The band of the rock of CH3 bonded to three Mo (mixed with the symmetric Mo-C stretch of CH3 bonded to three Mo; the lower in wavenumber of 2 such; one mode per cell) at the reacting site before the step Me* → CH2* + H* (earlier: Me is adsorbed alone) on clean (110) surface of molybdenum (cell covering 1.1 square nanometres) was studied in r2SCAN+rVV10 (remark: not checked against measurements), where its out-of-plane IR intensity per cell equals 0.0 km/mol.